First-principles data

PBE+D4 predicts that C16 Al2Cu has an electronic DOS in a window of about ±0.2 eV centered on the Fermi energy of 0.344 states/eV per atom.

PW91 predicts that Fe2Ni (P-3m1, no. 164) has an electronic DOS in a window of about ±0.2 eV centered on the Fermi energy of 1.178 states/eV per atom, a Fermi-surface average of v_F of 2.837 10⁵ m/s, a spin polarization near the Fermi level of -40.63 % and a largest on-site spin moment of 2.371 μB.

PBE gives Ba2TiNbS6 (P-3m1, no. 164) an electronic DOS in a window of about ±0.2 eV centered on the Fermi energy of 0.108 states/eV per atom.

r2SCAN gives the (010) HfTa2ZrNbC5 surface (Imm2, no. 44) (4.5-Å-thick slab) (remark: doubtful) an electronic DOS in a window of about ±0.2 eV centered on the Fermi energy of 0.252 states/eV per atom.

PBEsol predicts that a (001) slab of MoCo2B4 (thickness ≈ 12 Å, Mn substituted for the outermost Co) has an electronic DOS in a window of about ±0.2 eV centered on the Fermi energy of 0.417 states/eV per atom, a spin polarization near the Fermi level of 7.61 % and a largest on-site spin moment of 1.072 μB.

WC predicts that a (0001) slab of tantalum digermanide (~9 Å thick) has an electronic DOS in a window of about ±0.2 eV centered on the Fermi energy of 0.795 states/eV per atom.

vdW-DF-cx predicts that the (11-20) NiPt surface (P-6m2, no. 187) (6.7-Å-thick slab) has an electronic DOS in a window of about ±0.2 eV centered on the Fermi energy of 1.700 states/eV per atom, a spin polarization near the Fermi level of -48.44 % and a largest on-site spin moment of 0.802 μB.

rVV10 gives a (101) slab of CaCo2As2 (~11 Å thick, indexed on the ordered crystal's axes, outermost As replaced by Sb) an electronic DOS in a window of about ±0.2 eV centered on the Fermi energy of 0.820 states/eV per atom and a largest on-site spin moment of 0.000 μB.

PBE gives In (P63/mmc) an electronic DOS in a window of about ±0.2 eV centered on the Fermi energy of 0.471 states/eV per atom and a Fermi-surface average of v_F of 13.54 10⁵ m/s.

rev-vdW-DF2 predicts that a sheet of ZrMoSe2Te2 (Cm) (2 layers) has an electronic DOS in a window of about ±0.2 eV centered on the Fermi energy of 0.486 states/eV per atom.

PBEsol gives the (001) surface of Ta (Im-3m) (11.5 Å film) an electronic DOS in a window of about ±0.2 eV centered on the Fermi energy of 1.086 states/eV per atom.

PBE predicts that an ultrathin sheet of MoReS4 (Cm, no. 8) (2L) has an electronic DOS in a window of about ±0.2 eV centered on the Fermi energy of 0.475 states/eV per atom.

r2SCAN predicts that the (11-20) surface of Re3N (P-6m2) (4.2 Å film) has an electronic DOS in a window of about ±0.2 eV centered on the Fermi energy of 1.007 states/eV per atom.

r2SCAN predicts that the (100) surface of AlCu (C2/m) (11.3 Å film) (remark: doubtful) has an electronic DOS in a window of about ±0.2 eV centered on the Fermi energy of 0.353 states/eV per atom.

WC gives a (110) slab of NaBi (~12 Å thick ({100} of the parent cubic lattice), outermost Na replaced by Li) (remark: doubtful) an electronic DOS in a window of about ±0.2 eV centered on the Fermi energy of 0.611 states/eV per atom.

PBE predicts that the (010) CoAgAs4 surface (P2_1/c, no. 14) (12.0-Å-thick slab) has an electronic DOS in a window of about ±0.2 eV centered on the Fermi energy of 0.370 states/eV per atom.

PBEsol gives the (110) B2 CoFe surface (15.8-Å-thick slab) an electronic DOS in a window of about ±0.2 eV centered on the Fermi energy of 0.665 states/eV per atom, a spin polarization near the Fermi level of -52.71 % and a largest on-site spin moment of 2.845 μB.

PBE+D3(BJ) predicts that the (10-10) carborundum surface (P6_3/mmc, no. 194) (5.0-Å-thick slab) (remark: doubtful) has an electronic DOS in a window of about ±0.2 eV centered on the Fermi energy of 0.156 states/eV per atom.

vdW-DF-cx gives the (10-10) Pt2Al3 surface (P-3m1, no. 164) (3.6-Å-thick slab) an electronic DOS in a window of about ±0.2 eV centered on the Fermi energy of 0.534 states/eV per atom.

LDA gives L12 TiPt3 (Pm-3m) (remark: doubtful) an electronic DOS in a window of about ±0.2 eV centered on the Fermi energy of 0.375 states/eV per atom.

PBEsol gives a (001) slab of LiAg (thickness ≈ 9 Å, Cd substituted for the outermost Ag) (remark: doubtful) an electronic DOS in a window of about ±0.2 eV centered on the Fermi energy of 0.501 states/eV per atom.

PBEsol gives the (11-20) surface of TaNbN2 (P-6m2) (7.4 Å film) an electronic DOS in a window of about ±0.2 eV centered on the Fermi energy of 0.464 states/eV per atom.

PBEsol predicts that copper has an electronic DOS in a window of about ±0.2 eV centered on the Fermi energy of 0.299 states/eV per atom and a Fermi-surface average of v_F of 10.85 10⁵ m/s.

PBE gives NbTiO4 (I-4m2, no. 119) an electronic DOS in a window of about ±0.2 eV centered on the Fermi energy of 0.581 states/eV per atom, a spin polarization near the Fermi level of 73.27 % and a largest on-site spin moment of 0.411 μB.

PBEsol predicts that the (010) Pt2AuAg surface (C2/m, no. 12) (4.2-Å-thick slab) has an electronic DOS in a window of about ±0.2 eV centered on the Fermi energy of 1.317 states/eV per atom.

r²SCAN+rVV10 predicts that the (100) surface of PdNiInSb (Pmn21) (3.6 Å film) has an electronic DOS in a window of about ±0.2 eV centered on the Fermi energy of 0.643 states/eV per atom.

r²SCAN+rVV10 gives the (110) surface of Li2AgSn (F-43m) (9.3 Å film) an electronic DOS in a window of about ±0.2 eV centered on the Fermi energy of 0.388 states/eV per atom.

LDA predicts that an ultrathin sheet of Ge2Al2S5 (P-3m1, no. 164) (2L) (remark: doubtful) has an electronic DOS in a window of about ±0.2 eV centered on the Fermi energy of 0.036 states/eV per atom.

PBE gives the (010) TiPtSi2 surface (Pmc2_1, no. 26) (19.9-Å-thick slab) an electronic DOS in a window of about ±0.2 eV centered on the Fermi energy of 0.567 states/eV per atom.

PBEsol gives the (11-20) molybdenum monophosphide surface (P-6m2, no. 187) (6.4-Å-thick slab) an electronic DOS in a window of about ±0.2 eV centered on the Fermi energy of 0.741 states/eV per atom.

PBE gives a (110) slab of lanthanum carbide (thickness ≈ 14 Å, Y substituted for the outermost La) an electronic DOS in a window of about ±0.2 eV centered on the Fermi energy of 0.324 states/eV per atom.

rev-vdW-DF2 predicts that B1 zirconium(III) nitride has an electronic DOS in a window of about ±0.2 eV centered on the Fermi energy of 0.332 states/eV per atom and a Fermi-surface average of v_F of 10.25 10⁵ m/s.